First-principles data

* Zr2TiNiSi4 [Pm, no. 6]: rMS-RPBEl electronic density of states near the Fermi level (within about 0.2 eV) 0.463 states/eV per atom
* Cu3Ni2 [C2/m, no. 12]: rev-vdW-DF2 electronic density of states near the Fermi level (within about 0.2 eV) 0.781 states/eV per atom
* CaPtCuSi2 [I-4m2]: HSE06 electronic density of states near the Fermi level (within about 0.2 eV) 0.349 states/eV per atom, VRH shear modulus G 53.51 GPa, Hill-averaged Young's modulus 138.9 GPa, elastic stiffness constant C11 191.1 GPa, elastic stiffness constant C12 52.02 GPa, elastic stiffness constant C13 86.91 GPa
* HfNbSe2Te2 [P-3m1, no. 164]: rVV10 electronic density of states near the Fermi level (within about 0.2 eV) 0.627 states/eV per atom, VRH shear modulus G 22.47 GPa, Hill-averaged Young's modulus 55.56 GPa, elastic stiffness constant C11 88.16 GPa, elastic stiffness constant C12 18.84 GPa, elastic stiffness constant C13 16.23 GPa
* TiZrGe [Pmm2, no. 25]: PBEsol electronic density of states near the Fermi level (within about 0.2 eV) 0.786 states/eV per atom, VRH shear modulus G 55.01 GPa, Hill-averaged Young's modulus 144.3 GPa, direction-averaged Drude plasma frequency 3.447 eV, Poisson's ratio ν_H in the Hill approximation 0.312, polycrystalline longitudinal elastic wave velocity v_l 5.527 km/s
* Sc2SbTe [P4/mmm, no. 123]: r2SCAN electronic density of states near the Fermi level (within about 0.2 eV) 0.498 states/eV per atom, average Fermi velocity 5.355 10⁵ m/s, direction-averaged Drude plasma frequency 4.095 eV, in-plane Drude plasma frequency 4.082 eV, Drude ħω_p (c-axis component) 4.120 eV, ⟨ρλ⟩ (orientational average) 17.59 10⁻¹⁶ Ω m²
* Li4CuSi [P4/mmm, no. 123]: r2SCAN electronic density of states near the Fermi level (within about 0.2 eV) 0.298 states/eV per atom, direction-averaged Drude plasma frequency 3.593 eV, in-plane Drude plasma frequency 4.190 eV, Drude ħω_p (c-axis component) 1.900 eV, ⟨ρλ⟩ (orientational average) 21.91 10⁻¹⁶ Ω m², resistivity–mean free path product in the basal plane 16.29 10⁻¹⁶ Ω m²
* ordered ScSi0.5Ge0.5 [Amm2, no. 38]: r2SCAN electronic density of states near the Fermi level (within about 0.2 eV) 0.467 states/eV per atom, average Fermi velocity 4.739 10⁵ m/s
* PtNiGe2Si2 [R-3m, no. 166], +2.4% uniaxial strain along [0001]: HISS electronic density of states near the Fermi level (within about 0.2 eV) 0.251 states/eV per atom, ΔE vs. the undeformed cell 2.337 meV atom⁻¹, uniaxial stress (+ tensile, − compressive) 1.236 GPa
* MoRu4Co [R3, no. 146], +1.6% biaxial strain in the (0001) plane: r2SCAN+rVV10 electronic density of states near the Fermi level (within about 0.2 eV) 1.147 states/eV per atom, ΔE vs. the undeformed cell 12.02 meV atom⁻¹, mean in-plane stress (negative in compression) 8.867 GPa
* WGe [P213, no. 198], -1.5% uniaxial strain along [111]: r2SCAN electronic density of states near the Fermi level (within about 0.2 eV) 0.573 states/eV per atom, ΔE vs. the undeformed cell 3.568 meV atom⁻¹, uniaxial stress (+ tensile, − compressive) -4.960 GPa
* LaRhP [I41md, no. 109], -0.8% uniaxial strain along [110]: r2SCAN+rVV10 electronic density of states near the Fermi level (within about 0.2 eV) 0.511 states/eV per atom, ΔE vs. the undeformed cell 0.443 meV atom⁻¹, uniaxial stress (+ tensile, − compressive) -0.958 GPa
* Ni2Te [Cmcm, no. 63]: LDA electronic density of states near the Fermi level (within about 0.2 eV) 1.118 states/eV per atom
* WNb [R3, no. 146]: r2SCAN electronic density of states near the Fermi level (within about 0.2 eV) 0.837 states/eV per atom
* PtAg2Cu3 [P2/m], on the lattice of NiAg2Cu3: HSE06 electronic density of states near the Fermi level (within about 0.2 eV) 0.224 states/eV per atom
* FeCo4 [I4/m, no. 87]: PBEsol electronic density of states near the Fermi level (within about 0.2 eV) 1.018 states/eV per atom, spin polarization ratio near the Fermi energy -65.23 %, largest on-site spin moment 2.526 μ_B
* Mo4Rh [R-3m, no. 166]: r2SCAN electronic density of states near the Fermi level (within about 0.2 eV) 1.007 states/eV per atom, direction-averaged Drude plasma frequency 5.281 eV, in-plane Drude plasma frequency 4.878 eV, ⟨ρλ⟩ (orientational average) 8.319 10⁻¹⁶ Ω m², resistivity–mean free path product in the basal plane 9.570 10⁻¹⁶ Ω m², ρλ along the c-axis 6.594 10⁻¹⁶ Ω m²
* RuPt3 [P4/mmm]: WC electronic density of states near the Fermi level (within about 0.2 eV) 1.347 states/eV per atom
* ScRuNiZn [Pmmm, no. 47]: r2SCAN electronic density of states near the Fermi level (within about 0.2 eV) 0.453 states/eV per atom, average Fermi velocity 4.512 10⁵ m/s, direction-averaged Drude plasma frequency 4.525 eV, ⟨ρλ⟩ (orientational average) 12.57 10⁻¹⁶ Ω m²
* SrMg2Sn2 [I4/mmm, no. 139], +2.4% uniaxial strain along [110]: vdW-DF-cx electronic density of states near the Fermi level (within about 0.2 eV) 0.366 states/eV per atom, ΔE vs. the undeformed cell 2.194 meV atom⁻¹, uniaxial stress (+ tensile, − compressive) 1.024 GPa
* Ba2Zn3Sn [Pmm2, no. 25]: rSCAN electronic density of states near the Fermi level (within about 0.2 eV) 0.604 states/eV per atom
* Lu3NbN4 [Cmmm, no. 65]: r2SCAN electronic density of states near the Fermi level (within about 0.2 eV) 0.241 states/eV per atom
* Ta2NbCN2 [Pm, no. 6], +3% shear strain between [100] and [010]: HISS+SOC electronic density of states near the Fermi level (within about 0.2 eV) 0.163 states/eV per atom, ΔE vs. the undeformed cell 5.652 meV atom⁻¹, shear stress σ_s 5.222 GPa
* TiRhCu [C2/c], +3% biaxial strain in the (010) plane: AM05 electronic density of states near the Fermi level (within about 0.2 eV) 0.545 states/eV per atom